Computed values

* Si(100)-(2×1):H (one H on each dimer atom) after adsorbing 2.5 HCl per nm², removal of one surface atom as SiCl2(g), surface area of 1.18 nm² per cell: HSE06//r²SCAN+rVV10 (remark: not checked against measurements; a rebuilt layer, which a real surface needn't reach; an upper bound) ΔE_rem (minimum over sites found, any ligands supplied by the surface) 1.65 eV
* H/Cu(111) with 18.2 H atoms nm⁻² adsorbed on the originally clean surface, removal of one surface atom as Cu(g), surface area of 0.66 nm² per cell: r²SCAN+rVV10 (remark: not checked against measurements; an upper bound) ΔE_rem (minimum over sites found, any ligands supplied by the surface) 5.31 eV